Computed values

Within PBEsol, the (110) surface of MoPt2-type VPt2 in Immm (8.9 Å film) (remark: doubtful: it includes the strain energy of another functional's geometry) is found to have a surface energy γ of 2.37 J/m^2.

ordered Cs0.25K0.75 in Fm-3m, #225 was studied in r2SCAN, where its cell volume per atom equals 86.2 Å³/atom.

Within PBE, the (010) surface of MnP-type PdGe in Pnma (5.4 Å film) is found to have a calculated VBM–CBM gap of 0.00 eV.

A mercury atom occupying a gallium lattice site (Hg_Ga) in ordered In0.5Ga0.5Se in R3m, #160 (on 1 of 7 sublattice sites) was studied in PBE+D4 (remark: doubtful: it includes the strain energy of another functional's geometry), where its energy of substitution equals 0.97 eV.

B1 indium nitride(110) surface (t_film = 8.2 Å) was studied in PBEsol, where its average nearest-neighbor distance ⟨d_NN⟩ equals 2.260 angstrom, its distance between the top and bottom atomic planes of the slab equals 6.513 angstrom and its minimum atomic pair distance r_min equals 2.206 angstrom.

Within PBEsol, a neutral silicon vacancy defect (Vac_Si) (site 8 of 9) in Si9C in R3m, #160 (40-atom simulation cell) is found to have an average nearest-neighbor outward relaxation at the defect site of -0.277 angstrom and a largest atomic shift in the host crystal of 0.343 angstrom.

half-Heusler lithium zinc phosphide(110) surface (t_film = 14.2 Å) was studied in r2SCAN+D3(BJ), where its electron affinity equals 2.85 eV.

A neutral tin-on-germanium antisite (Sn_Ge) (site 1 of 2) in ordered Sn0.25Ge0.5Si0.25O2 in Cmm2, #35 (24-atom simulation cell) was studied in mBJ, where its calculated width of the largest electronic gap close to E_F equals 3.357 eV and its calculated E_LUMO − E_HOMO equals 3.357 eV.

VZrTe8 in P422, #89 was studied in PBE, where its density of states within about 0.4 eV of the Fermi energy equals 0.342 states/eV per atom, its spin polarization near the Fermi level equals 10.95 % and its largest atomic spin magnetic moment equals 1.068 Bohr magnetons.

A thin film exposing the (11-20) face of Ga2La (thickness ≈ 8 Å, Cu substituted for the outermost Ga) was studied in PBE (remark: doubtful), where its density of states within about 0.2 eV of the Fermi energy equals 0.755 states/eV per atom.

A neutral Li vacancy (14-fold site) in alpha-LiH2N in I-4 (32-atom cell) was studied in r2SCAN+D3(BJ), where its calculated width of the largest electronic gap close to E_F equals 3.274 eV and its calculated E_LUMO − E_HOMO equals 0.000 eV.

cadmium pyrovanadate (Cd2V2O7) in C2/m, #12 was studied in LDA, where its average distance d_avg from Cd to the 6 nearest atoms equals 2.252 angstrom.

Within r2SCAN, Ga3In3P2As4 in C222, #21 is found to have a harmonic average of the effective mass of holes over crystal directions of 0.075 m0.

A neutral titanium-on-hafnium antisite (Ti_Hf) in a sheet of ordered Hf0.75Ti0.25Se2 (36-atom simulation cell) was studied in PBE, where its electron affinity equals 5.26 eV.

Within LDA, a thin film exposing the (010) face of AlIn3Sc2N6 (thickness: approx. 10 Å, indexing: ordered cell) is found to have an IP of 4.29 eV.

SnGeSi4O12 in C2, #5 was studied in MACE-MPA-0 (machine-learned potential), where its Debye characteristic temperature from elastic data equals 421.2 K.

A neutral antimony vacancy defect (Vac_Sb) (5-fold site) in Cu2SrSb2 in P4/nmm, #129 (pure-element reservoirs, 30-atom supercell) was studied in optB88-vdW (remark: doubtful: it includes the strain energy of another functional's geometry), where its formation energy E_f equals 1.59 eV.

Within PBEsol, a two-dimensional crystal of Ge2SbBiSe5 in P3m1, #156 (1 layer thick) (remark: doubtful) is found to have an electron affinity of 4.79 eV.

A neutral oxygen vacancy defect (Vac_O) (site 4 of 4) in ordered Hf0.25Zr0.75O2 in P-4m2, #115 (pure-element reservoirs, 48-atom supercell) was studied in revPBE (remark: doubtful: it includes the strain energy of another functional's geometry), where its formation energy E_f equals 5.45 eV.

Ba2P(10-11) surface in R-3m, #166 (t_film = 11.7 Å) was studied in MS2, where its density of states within about 0.2 eV of the Fermi energy equals 0.469 states/eV per atom.

Within PBE0@PBE, Rb substituting for K in KBiF6 in Ia-3 (1 in 4) (remark: doubtful) is found to have a calculated width of the largest electronic gap close to E_F of 5.799 eV.

Within revPBE, hexagonal molybdenum disilicide (remark: doubtful: it includes the strain energy of another functional's geometry) is found to have a formation energy per atom of -0.45 eV per atom. Experimentally, MoSi2 (I4/mmm) has a formation enthalpy of -31.48 kcal/mol (298 K).

A neutral germanium vacancy defect (Vac_Ge) (next to 3 Ge and 1 Si) in Ge2Si in C2/m, #12 (biaxial ε_∥ = +0.5% in (001) ({311} in cubic indices), 36 atoms/cell) was studied in HSEsol (remark: doubtful: the step to a band edge, which was taken from another method's bands, may not hold here), where its calculated E_LUMO − E_HOMO equals 0.000 eV.

Within PET-MAD-S 1.6 (machine-learned potential), Cu5Au2Pd in P4/mmm, #123 is found to have a K_0 of 139 GPa.

KNaPdH4 in I-4m2 was studied in PBEsol, where its electron band mass equals 0.61 m0.

ordered Sc0.5Al0.5Hf1.5Zr0.5N in P3m1, #156 was studied in PBEsol, where its cell volume per atom equals 16.5 Å³/atom.

Within PET-OMAD-S (machine-learned potential), GaBP2(11-20) surface in P3m1, #156 (t_film = 3.5 Å) is found to have a surface energy γ of 0.62 J/m^2.

Mo2AlW3N6 in Cm, #8 was studied in optB88-vdW (remark: doubtful: it includes the strain energy of another functional's geometry), where its formation energy referenced to the Cm phases of WMoN2 and WAlN2 equals -4.028 meV atom⁻¹.

S substituting for As in CdAs2 in I4122 (1 in 16) was studied in r2SCAN, where its lattice parameter a equals 8.002 angstrom, its unit-cell parameter c equals 4.795 angstrom, its average nearest-neighbor distance at the 4-coordinate dopant site equals 2.598 angstrom and its lattice volume change on a per-atom basis equals 0.598 %.

Within optB88-vdW, C substituting for N (next to 3 Cr and 3 W) in W2MoCrN4 in Cm (1 in 12) is found to have a density of states within about 0.4 eV of the Fermi energy of 0.559 states/eV per atom, a spin polarization near the Fermi level of 11.80 % and a largest atomic spin magnetic moment of 1.042 Bohr magnetons.

Within PBE, the (010) surface of Ag4GeCS6 in Cm (11.8 Å film) is found to have an average nearest-neighbor distance ⟨d_NN⟩ of 2.142 angstrom, a distance between the top and bottom atomic planes of the slab of 9.614 angstrom and a minimum atomic pair distance r_min of 1.712 angstrom.

Si2SnGe in P4/mmm was studied in r2SCAN (remark: doubtful), where its formation energy referenced to the Fm-3m phases of SiSn and SiGe equals 53.27 meV atom⁻¹.